formula	symmetry	system	method	remark	result
rhombohedral perovskite lanthanum aluminium oxide	-	N–N defect pair (NO–NO), charge-state-specific ground-state geometry	HSE06	rough, as the host's stress is far from linear; depends on the cell's size; not checked against measurements	change in formation energy at a hydrostatic volume change of -1.5% (charge +4, Fermi level at the valence band top) 371 meV; change in formation energy at a hydrostatic volume change of +1.5% (charge +4, Fermi level at the valence band top) -378 meV; change in formation energy at +2% biaxial strain in the (001) plane (charge +4, Fermi level at the valence band top) -194 meV; change in formation energy at -1% strain under uniaxial stress along [100] in the most favourable orientation (charge +4, Fermi level at the valence band top) 399 meV
tetragonal (P42/nmc) Hf0.5Zr0.5O2 with Gd on 12.5% of the cation sites, Si on 6.25% of the cation sites and compensating vacancies on 3.12% of the O sites	-	stress-free, one quasi-random Hf13Zr13Gd4Si2O62 cell	LDA	not checked against measurements; the tetragonal cell is distorted, and is tetragonal only on average	mean optical permittivity 5.12
zinc-blende carborundum	-	P–vacancy defect pair (PSi–VC), 3C polytype, charge 0, spin 1/2, about Cs symmetry, nucleus: C with 4 Si at 1.88 to 1.91 Å, 4.79 Å from the atom with the most spin, mean of 2 alike	HSE06	-	isotropic ¹³C hyperfine coupling a 37.7 MHz; axial ¹³C hyperfine coupling b (A∥ = a + 2b) 3.44 MHz; net spin on the atom (in its Voronoi cell) 0.039 electrons; net s spin on the atom (in its PAW sphere) 0.006 electrons; net p spin on the atom (in its PAW sphere) 0.018 electrons
a bilayer of HfSSe (S-Hf-Se from the bottom) on GaSe in AbbA CbA stacking	-	sites lettered from the bottom, anions in capitals, strained to a common lattice	HSE06 on r²SCAN+rVV10 geometries	not checked against measurements	computed band gap 1.46 eV
OH-terminated β-Ga2O3(010) with 5.8 terminal OH/nm² plus 5.8 bridging OH/nm²	-	reaction O-H* + Ga(tBu)3 → O-Ga(tBu)2* + isobutane (first ligand exchange), 1.37 nm² supercell	ωB97M-V//r²SCAN+rVV10	r2SCAN+rVV10 missed its lab check on barriers; a lower path may exist	activation barrier (from the adsorbed state) 1.15 eV; transition-state energy (relative to the separated reactants) -0.11 eV; reverse barrier (from the adsorbed products) 2.44 eV; overall barrier (largest rise from any state to a later one, desorption included) 1.15 eV
2×1-reconstructed (100) face of silicon with one hydrogen atom chemisorbed on every dimer atom	-	band of the twist of CH2 bonded to two C (mixed with the rock of CH3 bonded to C; one mode per cell) at the reacting site after the step Si-H* + Ru(EtCp)(dmpd) → Si-Ru(EtCp)* + Hdmpd (dmpd = 2,4-dimethylpentadienyl), 1.2 nm² surface cell	r²SCAN+rVV10	not checked against measurements; the product may have lower forms	infrared intensity (per cell, field normal to the surface) 2.1 km/mol
α-cristobalite SiO2(101) slab bearing 4.9 single silanols (≡Si-OH) per square nanometer of surface	-	band of the rock of CH3 bonded to Si (the 2nd highest in wavenumber of 3 such; one mode per cell) at the reacting site after the step O-H* + SiMe3(OEt) → O-SiMe2(OEt)* + CH4, 1.6 nm² surface cell	r²SCAN+rVV10	not checked against measurements; the product may have lower forms	infrared intensity (per cell, field normal to the surface) 0.2 km/mol
Ir(111) with a (2×2) O adlayer at quarter-monolayer coverage in fcc hollows	-	gain peak (mostly the antisymmetric deformation of CH3 bonded to Pt) in the infrared difference spectrum (after less before, reacting groups only, field normal to the surface, 20 cm-1 line width) of the step Pt(MeCp)Me3 → C9H15Pt* + H* (Pt(MeCp)Me3 dissociates at a C-H bond of the ring's methyl), 1.0 nm² surface cell	r²SCAN+rVV10	not checked against measurements; the product may have lower forms	infrared intensity gained (per cell, as that of one line of the same height) 5.8 km/mol
bond scission in Si3H8* yielding SiH3SiH2SiH2* + H* on Si-terminated Mo3Si(110) after adsorption of an additional 8.9 Si atoms nm⁻²	-	supercell area of 1.35 nm²	harmonic transition-state theory on RPBE//rev-vdW-DF2	-	log10 of the backward rate constant in s⁻¹ (300 °C, per site at unit coverages) 1.0; log10 of the reaction probability per collision from the gas (300 °C) -14.7
the reactant complex of the gas-phase insertion Nb(CH3)3Cl2 + SiF2 → Nb(SiF2CH3)(CH3)2Cl2	-	singlet	ωB97M-V//ωB97X-D3(BJ)	not checked against measurements	enthalpy at 298 K relative to the separated reactants -19.3 kJ/mol
adsorbate-free Rh(111)	-	band of the antisymmetric deformation of CH3 bonded to O (2 modes per cell) at the reacting site before the step OMe* + H* → MeOH (earlier: MeOH dissociates at a bond to H), 1.0 nm² surface cell	r²SCAN+rVV10	not checked against measurements	infrared intensity (per cell, field normal to the surface) 0.0 km/mol
Si(OH)2F-OH(aq) hydrolysis via Si–O scission	-	associative mechanism in pure water, 3 extra explicit H2O, alternative to the lowest-energy path found	LC-ωPBE-D3(BJ)/SMD//B3LYP-D4	this method missed its lab check; a structure keeps a stray imaginary mode	Gibbs energy barrier at 25 °C (largest rise from the reactants or any minimum reached first) 56.7 kJ/mol
amorphous In-Ga oxide (In:Ga = 1:5)	-	O atom (bonded to 4 Ga at 1.86 to 2.14 Å), defect-free, quenched sample 8	r²SCAN with semicore states	such values missed their lab check; a learned potential made the glass	quadrupole coupling C_Q of ¹⁷O 2.57 MHz
wz-GaN:Ca,Zr with 16.7% Ca and 16.7% Zr as percentages of all cation sites	-	(0001) film, +2% biaxial strain, one Ga32Ca8Zr8N48 SQS	HSE06 on r²SCAN+rVV10 geometries	this method missed its lab check	computed band gap (counting any defect levels) 2.41 eV
zinc-blende SiGe	F-43m	interstitial Cr, an ordered alloy, charge +1, spin 5/2, about Td symmetry, nucleus: Cr with 4 Si at 2.51 Å and 6 Ge at 2.81 to 2.82 Å, part of the defect and with the most spin	PBEsol on HSE06 geometries	not checked against measurements	quadrupole coupling eQVzz/h of ⁵³Cr 0.00 MHz
adsorbate-free Cu(111)	-	Sn atom (bonded to 4 N, and to 2 Cu of the surface) of intact adsorbed Sn(NMe2)4, at a coverage of 0.67/nm²	PBEsol ΔSCF on r²SCAN+rVV10 geometries	its lab check passed, but had no case like this; partly dissociated, with a bond stretched by over 18%; its calibration, in a metal, may not carry over; at best metastable, as a reacted form is lower	core-level Sn 3d5/2 binding energy (from the Fermi level, calibrated to one measured line) 484.99 eV
amorphous ternary oxide containing gallium and zinc in a mole ratio of 1 to 2	-	O atom (bonded to 2 Ga and 2 Zn at 1.83 to 2.43 Å), defect-free, melt-quenched sample 6	r²SCAN with semicore states	such values missed their lab check; a learned potential made the glass	quadrupole coupling C_Q of ¹⁷O 5.09 MHz
Hf0.5Zr0.5O2 (polar orthorhombic, No. 29) doped with Zn and W on 6.25% and 6.25% of the cation sites respectively	-	at zero stress, one Hf14Zr14Zn2W2O64 SQS realization, spatially uniform switching, roles of polar and spacer layers exchanged	r2SCAN	not checked against measurements	energy of the reversed state relative to the start, with the dopants left in place 7.2 meV per formula unit; spontaneous polarization (half the charge switched along c) 50.2 μC/cm²
a regular Si-O bond near the interface of amorphous HfO2 on amorphous SiO2	-	1.3 Å into the amorphous SiO2 from interface 1, total charge 0, reaction: among the atoms of Si-O + HCl, a step that breaks Cl-H and forms O-H and Si-Cl	HSE06	one path at one site in one model; not checked against measurements	reaction energy (final less initial state) 2.46 eV
single Pd atom adsorbed on the pristine β-Si3N4(0001) surface	-	-	HSE06+D3(BJ)//r²SCAN+rVV10	the same calculation in r2SCAN+rVV10 missed its lab check on metal adatoms; the surface is metastable, as it has a lower form	adsorption energy from the free atom (negative if bound) -3.753 eV
burnt lime	#225	stretched along [111], otherwise unconstrained	PBEsol	-	true tensile stress (at 15% tensile strain) 29.6 GPa; true tensile stress (at 17.5% tensile strain) 34.1 GPa
[NbO(H3SiO4)2(OH)(H2O)2] in water	-	distorted octahedral, singlet, ligand bound by 2 O, protonated at O ×6; ligand, in any protonation state: silicate	ωB97M-V/SMD//B3LYP-D4 with no outer waters	-	HOMO energy -10.999 eV; LUMO energy (may be a diffuse state) 0.444 eV; continuum solvation energy -222.8 kJ/mol; dipole moment 15.88 D
antipolar orthorhombic Pbca HfO2 with a silver cation fraction of 6.25% and a compensating oxygen-vacancy concentration of 4.69% of O sites	-	fully relaxed, single Hf30Ag2O61 SQS	HSE06 on r²SCAN+rVV10 geometries	not checked against measurements	computed band gap (counting any defect levels) 4.02 eV
InGaZnO4 (amorphous, low density, 5.53 g/cm³)	-	O atom (neighbours Ga at 1.92 Å (which has 4 O), Zn at 1.97 Å (4 O), Zn at 2.04 Å (3 O), In at 2.17 Å (5 O); 3.02 Å from the defect) at an O vacancy with one H 2.6 Å away (charge 0; as H on metal; the missing O was bonded to 1 Ga and 3 Zn; the metals nearest to the vacant site are Ga at 2.0 Å, Zn at 2.3 Å, Zn at 2.6 Å, Zn at 2.8 Å and Zn at 3.3 Å)	HSE06 on r²SCAN geometries	not checked against measurements; a learned potential made the glass; the structure isn't a minimum in HSE06; it may ionize in a larger cell; this form is never the stable one in HSE06	isotropic ¹⁷O hyperfine coupling -103 MHz; principal ¹⁷O hyperfine value (smallest in size) -94.0 MHz; principal ¹⁷O hyperfine value (middle in size) -95.0 MHz; principal ¹⁷O hyperfine value (largest in size) -120 MHz